## Sc2PN (P4/mmm)
DFT (r2SCAN) results
remark: without LO-TO splitting
highest zone-center phonon: 446 cm⁻¹

## Pb2CdS2Se (P-3m1)
optB88-vdW results
volume: 25.6 Å³ per atom

## Nb3Ir5 (Amm2)
DFT (PBEsol) results
volume: 15.1 Å³ per atom

## montroydite (HgO), +2% equibiaxial strain in (001), other strain components zero
rVV10 results
remark: doubtful: two programs disagree under rVV10
energy relative to the unstrained cell: 4.887 meV/atom

## Cr3ReFe2Al2 (Fmmm)
hybrid DFT (HSE06) results
density of states within about 0.4 eV of the Fermi level: 0.427 states/eV per atom
shear modulus (Hill average): 156.1 GPa
Young's modulus (Hill average): 388.5 GPa
highest zone-centre vibration of the computed cell: 462.9 cm⁻¹
Poisson's ratio (Hill average): 0.244
longitudinal speed of sound in a polycrystal: 7.191 km/s

## Zr2CO (R-3m), +1% uniaxial strain along [0001], other dimensions held
hybrid DFT (HSE06) results
calculated band gap: 0.00 eV

## Pb3SrNb2O9 (P-3m1), lattice fixed to that of Ba3SrNb2O9
DFT (r2SCAN) results
calculated band gap: 2.93 eV

## LaCuAs (P63/mmc)
PET-MAD-S 1.6 (machine-learned potential) results
remark: without LO-TO splitting
highest zone-center phonon: 204 cm⁻¹